| Compound | Functional | Energy from the start [eV] |
|---|---|---|
| Si: silicon with 3 H added, structure 74cd87 | PBEsol | -0.26 |